DFT results

At the optB88-vdW//rev-vdW-DF2 level, an adlayer of HCOO on Ir(100) (1.19 nm² cell) (remark: at best metastable in rev-vdW-DF2; a forced packing, past saturation) shows an adlayer formation energy per adsorbate at 11.8 nm⁻², from H2O(g), CH4(g) and H2(g) of 2.24 eV.